Pb6S2Te3Se [C2] was studied in HSE06 (remark: doubtful: the cell and its end members may not have kept one structure), where its excess enthalpy over a mechanical mixture of C2/m Pb3SSe2 and C2/m Pb3STe2 equals 6.265 meV/atom.